Q: What does HISS give for the Ce_{Ba} defect in TaLaBa₂O₆ (No. 148) (doped with 12.5% cerium)?
A: The computed gap between filled and empty levels is 0.363 eV and the largest spin moment on one atom is 1.026 μB.

Task: estimate the WC result for Nb substituting for Si in Lu2Si2O7 (C2/m) (1 in 6).
Answer: net spin moment of the cell 1 μB and largest spin moment on one atom 0.651 μB

Q: What does PET-OMat-S (machine-learned potential) give for VFe2S4 (Pm)?
A: The elastic Debye temperature is 338.2 K.

Q: What does optB88-vdW give for a neutral S vacancy (site 3 of 4) in NbW2MoS8 (Imm2) (24-atom cell, from the pure elements) (remark: doubtful: it includes the strain energy of another functional's geometry)?
A: The formation energy is 3.63 eV.

Task: estimate the r2SCAN result for the Ta_{Sc} defect in BiSc₂Se (No. 166) (1 in every 14 substituted).
Answer: lattice constant a 4.021 Å, lattice constant c 19.98 Å, mean distance from the doped site to its 6 nearest neighbours 2.852 Å and change in volume per atom -0.935 %

Task: estimate the HLE17 result for ZnMg₄S₄Se (No. 8).
Answer: electron effective mass 0.28 m_e

Task: estimate the r2SCAN result for GaAlIn₄P₄Sb₂ (No. 8).
Answer: electron effective mass 0.08 m_e

Q: What does HSEsol give for Sn2SSe3 (R-3m)?
A: The computed band gap is 1.11 eV.

Q: What does r2SCAN give for AlAg₃(100) (No. 12) (slab thickness = 4.0 Å)?
A: The mean distance to the nearest neighbour is 2.718 Å, the distance between the film's outermost nuclei is 2.648 Å and the shortest distance between two atoms is 2.676 Å.

Task: estimate the HSE12 result for the (010) surface of Ba2Se3 (Cmc21) (17.6 Å film).
Answer: computed band gap 2.58 eV

Task: estimate the PBEsol+DMFT result for the Fe_{Co} defect (next to 10 Co and 2 Pd) in PdCo₈ (No. 139) (1 in every 24 substituted).
Answer: largest lasting moment of a d shell in the paramagnet 2.083 μB and largest instantaneous moment of a d shell 2.522 μB

Task: estimate the HSE06+D3 result for TiSnPt2Se8 (Cm).
Answer: computed smallest direct gap 1.354 eV

Task: estimate the LDA result for the neutral V_{Si} defect (site 1 of 5) in Ge₆Si₅C (No. 6) (supercell size: 72 atoms) (remark: doubtful: a label or description may not fit the structure that was computed).
Answer: density of states within about 0.4 eV of the Fermi level 0.130 states/eV per atom

Task: estimate the rMS-RPBEl result for the Re_{W} defect (site 3 of 3) in Al₂W₅C₃ (No. 166) (1 in every 20 substituted) (remark: doubtful: the cells may differ in a second way, such as a distortion that only some of them made, so their differences needn't come from the stated change).
Answer: density of states within about 0.4 eV of the Fermi level 0.571 states/eV per atom

Task: estimate the HSE06 result for In₅NP₂Sb₂(112̄0) (No. 160) (slab thickness = 6.3 Å) (remark: doubtful: the cells may differ in a second way, such as a distortion that only some of them made, so their differences needn't come from the stated change).
Answer: ionization potential 5.26 eV

Task: estimate the r²SCAN+rVV10 result for PtFe₄(110) (No. 87) (slab thickness = 13.8 Å).
Answer: density of states within about 0.2 eV of the Fermi level 0.642 states/eV per atom, spin polarisation near the Fermi level -58.26 % and largest spin moment on one atom 3.259 μB

Task: estimate the TM result for the Ag_{Mg} defect in antifluorite PbMg₂ (1 in every 16 substituted).
Answer: density of states within about 0.4 eV of the Fermi level 0.171 states/eV per atom

Task: estimate the HSE12s result for Ti6Ga2N (P4/mmm).
Answer: density of states within about 0.4 eV of the Fermi level 0.752 states/eV per atom

Task: estimate the PBEsol result for CoCeGeH(101) (No. 129) (slab thickness = 10.4 Å).
Answer: surface energy 1.41 J/m2

Q: What does r2SCAN give for the Hf_{Zr} defect (next to 12 Cr and 4 Zr) in AlCr₈Zr₃ (No. 156) (1 in every 9 substituted)?
A: The lattice constant a is 4.983 Å, the lattice constant c is 8.014 Å, the mean distance from the doped site to its 16 nearest neighbours is 2.954 Å and the change in volume per atom is -0.180 %.

Q: What does r²SCAN+SOC give for Cu₂Y₂Mg(100) (No. 127) (slab thickness = 11.4 Å)?
A: The work function is 3.17 eV.

Task: estimate the HSE06 result for Ni₂Pt₃Pd₃Co₄ (No. 1).
Answer: magnetic moment 1.04 μB/atom

Q: What does r²SCAN-L give for the Br_{S} defect in Sc₄As₂SeS (No. 10) (1 in every 4 substituted)?
A: The density of states within about 0.4 eV of the Fermi level is 0.463 states/eV per atom.

Q: What does TM give for Pd2Cu7 (P-31m) (remark: doubtful: it includes the strain energy of another functional's geometry)?
A: The formation energy is -0.04 eV/atom.